[r²SCAN+SOC] orthorhombic MnCoSi: orbital magnetic moment of manganese with spins along the a axis = 0.020 μ_B, orbital magnetic moment of cobalt with spins along the a axis = 0.029 μ_B, μ_orb of Mn (spins ∥ c) = 0.017 μ_B
[r2SCAN] orthorhombic CaB₂S₄ (Pbcn), calculated at 300 K: cutoff frequency for 50% of the phonon heat transport in 100 nm grains = 163 cm-1
[HSE06+SOC] Rb2ThF6 (P-62m), holes (remark: The holes are so heavy that they may hop rather than move in bands, which the calculation assumes): Seebeck coefficient (1e+18 cm⁻³ doping, 600 K) = 831 μV/K, Seebeck coefficient (1e+19 cm⁻³ doping, 600 K) = 633 μV/K, Seebeck coefficient (1e+20 cm⁻³ doping, 600 K) = 435 μV/K, Seebeck coefficient (1e+21 cm⁻³ doping, 600 K) = 238 μV/K
[r2SCAN] orthorhombic Sc₆IrCu₅ (Cmmm): electric field gradient Vzz at Ir = 4.63 ×10²¹ V/m², electric field gradient asymmetry η at the iridium nucleus = 0.77, magnitude of e²qQ/h at the Ir site = 91.3 MHz, maximum iridium nuclear quadrupole resonance (NQR) frequency = 50.0 MHz
[r²SCAN+rVV10] monoclinic Ba₈SbP₄ (C2/m): magnetic moment = 0.00 μB/atom
[r²SCAN with HSE06 band edges] BaZrN2 (P4/nmm), Zr on Ba's site, in the growth that favours it most (remark: further charges may be stable): defect formation energy of the +1 charge state for EF at the valence band edge = 0.66 eV
[r2SCAN] K4RhIr3S8 (R-3m): electric field gradient Vzz at Ir = 10.0 ×10²¹ V/m², electric field gradient asymmetry η at the iridium nucleus = 0.18, magnitude of e²qQ/h at the Ir site = 198 MHz, maximum iridium nuclear quadrupole resonance (NQR) frequency = 99.5 MHz
[r²SCAN and r²SCAN+rVV10] GaSiAsSe (P3m1) (remark: signs depend on the cell's orientation): Pockels tensor component r33 = 0.09 pm/V
[r2SCAN] monoclinic V₅Al₂H₂ (C2/m): formation energy relative to the convex hull = 56 meV/atom
[r2SCAN] Gd₀.₂₅Y₀.₇₅NbO₄ (C2/c), chemically disordered alloy: net spin magnetic moment per atom = 0.00 μB/atom
[r²SCAN+rVV10 with HSE06 band edges] 2H-WSe₂, point defect Pd_{W}, under the most favorable growth conditions for the defect: ΔHf (EF = E_VBM + Eg/2) = 2.78 eV
[r²SCAN+rVV10] monoclinic Ti₂IrTe₆ (C2/m): magnitude of e²qQ/h at the Ir site = 203 MHz, maximum iridium nuclear quadrupole resonance (NQR) frequency = 102 MHz
[r2SCAN] trigonal BaCoIrO₆ (P312), 193Ir Mössbauer spectrum: quadrupolar splitting for Ir = -6.17 mm/s, electric field gradient Vzz at Ir = -40.0 ×10²¹ V/m², electric field gradient asymmetry η at the iridium nucleus = 0.06
[r2SCAN] Y3Mg2Ir2PdZn (Amm2), 193Ir Mössbauer spectrum: quadrupolar splitting for Ir = 2.90 mm/s, electric field gradient Vzz at Ir = 18.0 ×10²¹ V/m², electric field gradient asymmetry η at the iridium nucleus = 0.54
[r²SCAN+SOC] trigonal Ni₂RuRh₂ (P3̄m1): μ_orb of Rh (spins ∥ c) = 0.015 μ_B, orbital magnetic moment of rhodium with spins along the a axis = 0.019 μ_B
[r²SCAN+SOC] Y2CoAl3 (R-3m): magnetocrystalline anisotropy energy per unit volume = 0.012 MJ/m³, magneto-crystalline anisotropy energy E_MCA = 0.0082 meV per magnetic atom
[r2SCAN] tetragonal Ir₂ZrGa (I4/mmm), 193Ir Mössbauer spectrum: quadrupolar splitting for Ir = 2.03 mm/s, electric field gradient Vzz at Ir = 13.1 ×10²¹ V/m², electric field gradient asymmetry η at the iridium nucleus = 0.00
[r²SCAN+U] Ni₀.₆₂₅Zn₀.₃₇₅WO₄ (P2/c), chemically disordered alloy: net spin magnetic moment per atom = 0.00 μB/atom
[r²SCAN+SOC] monoclinic CrCl₃ (C2/m): local orbital moment on Cr with [1 0 −0.08] as the spin quantisation axis = -0.016 μ_B
[r2SCAN] LaAuZn2 (Amm2): electric field gradient Vzz at Au = 12.1 ×10²¹ V/m², electric field gradient asymmetry η at the gold nucleus = 0.21, magnitude of e²qQ/h at the Au site = 160 MHz, maximum gold nuclear quadrupole resonance (NQR) frequency = 80.8 MHz
[r2SCAN] rhombohedral CoNi₂AuAl₄ (R3̄m): electric field gradient Vzz at Co = -0.12 ×10²¹ V/m², magnitude of e²qQ/h at the Co site = 1.25 MHz, maximum cobalt nuclear quadrupole resonance (NQR) frequency = 0.268 MHz
[r2SCAN] tetragonal YAuP₂ (P4/nmm), 197Au Mössbauer spectrum: quadrupolar splitting for Au = 0.83 mm/s, electric field gradient Vzz at Au = 7.84 ×10²¹ V/m², electric field gradient asymmetry η at the gold nucleus = 0.00
[r²SCAN with HSE06 band edges] orthorhombic HfSnO₄ (Cmmm), point defect Hfᵢ, under the most favorable growth conditions for the defect (remark: further charges may be stable): defect formation energy of the +4 charge state for EF at the valence band edge = -6.10 eV
[r²SCAN+U] trigonal MgMnSbO₆ (P3̄1c): modulus of rigidity = 34.0 GPa, elastic modulus = 94.2 GPa, AU = 12